Computed values

chalcopyrite ZnSiP2 (I-42d) (-1% uniaxial strain along [110]) was studied in PET-OMat-S (machine-learned potential), where its strain energy equals 0.937 meV atom⁻¹ and its uniaxial stress (+ tensile, − compressive) equals -1.507 GPa. AcHgIO6 (P312, no. 149) (ε_biax = +3% in the (0001) plane, all other strains zero) was studied in r2SCAN meta-GGA, where its strain energy equals 25.14 meV atom⁻¹ and its average in-plane stress (tensile positive) equals 7.987 GPa. Within DFT (PBEsol), O2Ti(B) (C2/m, no. 12) (uniaxial strain ε = +0.5% along [010]) is found to have a strain energy of 0.225 meV atom⁻¹ and a uniaxial stress (+ tensile, − compressive) of 1.214 GPa. Within CHGNet 0.3.0 (machine-learned potential), A15 Mo3Sn (Pm-3n, no. 223) (-1% (001) biaxial strain) is found to have a strain energy of 2.485 meV atom⁻¹ and an average in-plane stress (tensile positive) of -2.378 GPa. Within MACE-MPA-0 (machine-learned potential), IMgSbSe2 (C2/m, no. 12) (uniaxial strain ε = -0.8% along [100]) is found to have a strain energy of 0.192 meV atom⁻¹ and a uniaxial stress (+ tensile, − compressive) of -0.261 GPa. Within MACE-MPA-0+D3(BJ) (machine-learned potential), wolframite-type MoNiO4 (-3% (001) biaxial strain) (remark: not the ground state) is found to have a strain energy of 18.39 meV atom⁻¹ and an average in-plane stress (tensile positive) of -9.505 GPa. K2S2O5 (P21/m) (-2.25% biaxial strain in the (001) plane) was studied in SOGGA, where its strain energy equals 3.350 meV atom⁻¹ and its average in-plane stress (tensile positive) equals -1.181 GPa. alpha-cristobalite O2Si (uniaxial strain ε = +3% along [001]) was studied in r2SCAN-L, where its strain energy equals 0.298 meV atom⁻¹ and its uniaxial stress (+ tensile, − compressive) equals 1.296 GPa. AuLaSe2 (C2/m, no. 12) (-2% (001) biaxial strain) was studied in SevenNet-0 (machine-learned potential), where its strain energy equals 3.082 meV atom⁻¹ and its average in-plane stress (tensile positive) equals -0.789 GPa. Within PET-OMat-S (machine-learned potential), Cr3Si-type Nb3Rh (+1% strain along the [110] axis, no transverse cell relaxation) is found to have a strain energy of 1.722 meV atom⁻¹ and a uniaxial stress (+ tensile, − compressive) of 3.154 GPa. Bi2GeO5 (Cmc21, no. 36) (+1.5% (100) biaxial strain) was studied in PET-OMAD-S (machine-learned potential), where its strain energy equals 2.020 meV atom⁻¹ and its average in-plane stress (tensile positive) equals 1.456 GPa. Within DFT-LDA, BaCaAs2 (P-6m2) (+2% uniaxial strain along [1-100]) is found to have a strain energy of 2.155 meV atom⁻¹ and a uniaxial stress (+ tensile, − compressive) of 1.193 GPa.